band alignment (HSE06, as a correction to r2SCAN+rVV10) run on GeLi2O4Zn(010) slab in Pc finished: CBM energy above the H⁺/H₂ level at pH 7 (HSE06) = 1.52 eV, E(O₂/H₂O) − EV (HSE06, pH 7) = 2.33 eV, min(HER margin, OER margin) at pH = 7 (HSE06, most stable surface) = 1.52 eV
band alignment (HSE06, as a correction to r2SCAN+rVV10) run on MgS2Zn(100) slab in P-4m2 (remark: from the mean of two faces 0.7 eV apart) finished: CBM energy above the H⁺/H₂ level at pH 7 (HSE06) = 0.91 eV, E(O₂/H₂O) − EV (HSE06, pH 7) = 1.73 eV, min(HER margin, OER margin) at pH = 7 (HSE06, most stable surface) = 0.91 eV
band alignment (HSE06, as a correction to r2SCAN+rVV10) run on Sr2CaTi3O9 in P4/mmm, (110) surface (remark: about 1.5 eV more on a face of like energy; the crystal distorts in a learned potential) finished: CBM energy above the H⁺/H₂ level at pH 7 (HSE06) = 0.22 eV
band alignment (HSE06, as a correction to r2SCAN+rVV10) run on chalcopyrite CuGaTe2(110) slab finished: CBM energy above the H⁺/H₂ level at pH 7 (HSE06) = 0.49 eV, E(O₂/H₂O) − EV (HSE06, pH 7) = -0.14 eV, min(HER margin, OER margin) at pH = 7 (HSE06, most stable surface) = -0.14 eV
band alignment (HSE06, as a correction to r2SCAN+rVV10) run on Br2Hg5(20-1) slab in C2/c finished: CBM energy above the H⁺/H₂ level at pH 7 (HSE06) = -0.29 eV, E(O₂/H₂O) − EV (HSE06, pH 7) = 0.04 eV, min(HER margin, OER margin) at pH = 7 (HSE06, most stable surface) = -0.29 eV
band alignment (HSE06, as a correction to r2SCAN+rVV10) run on Cl6Cs2RbSb(110) slab in Fm-3m (remark: the crystal distorts in a learned potential) finished: CBM energy above the H⁺/H₂ level at pH 7 (HSE06) = 2.23 eV, E(O₂/H₂O) − EV (HSE06, pH 7) = 0.70 eV, min(HER margin, OER margin) at pH = 7 (HSE06, most stable surface) = 0.70 eV
band alignment (HSE06, as a correction to r2SCAN+rVV10) run on Ag2Al2Se3Te(001) slab in C2 finished: CBM energy above the H⁺/H₂ level at pH 7 (HSE06) = 0.12 eV, E(O₂/H₂O) − EV (HSE06, pH 7) = 0.84 eV, min(HER margin, OER margin) at pH = 7 (HSE06, most stable surface) = 0.12 eV
band alignment (HSE06, as a correction to r2SCAN+rVV10) run on β-As2Te3 in R-3m, (0001) surface, against: water finished: CBM energy above the H⁺/H₂ level at pH 7 (HSE06) = -0.13 eV, E(O₂/H₂O) − EV (HSE06, pH 7) = -0.81 eV, min(HER margin, OER margin) at pH = 7 (HSE06, most stable surface) = -0.81 eV
band alignment (HSE06, as a correction to r2SCAN+rVV10) run on AlK2LiP2(010) slab in Ibam finished: CBM energy above the H⁺/H₂ level at pH 7 (HSE06) = 4.85 eV, E(O₂/H₂O) − EV (HSE06, pH 7) = -3.26 eV, min(HER margin, OER margin) at pH = 7 (HSE06, most stable surface) = -3.26 eV
band alignment (HSE06, as a correction to r2SCAN+rVV10) run on Ga2GeN4Zn(110) slab in I-42m finished: CBM energy above the H⁺/H₂ level at pH 7 (HSE06) = 0.40 eV, E(O₂/H₂O) − EV (HSE06, pH 7) = 1.37 eV, min(HER margin, OER margin) at pH = 7 (HSE06, most stable surface) = 0.40 eV
band alignment (HSE06, as a correction to r2SCAN+rVV10) run on MgTe(110) slab in F-43m, atoms: as cut, against: water finished: CBM energy above the H⁺/H₂ level at pH 7 (HSE06) = 2.04 eV, E(O₂/H₂O) − EV (HSE06, pH 7) = 0.23 eV, limiting margin by which the HSE06 band edges straddle the water redox potentials at pH 7 = 0.23 eV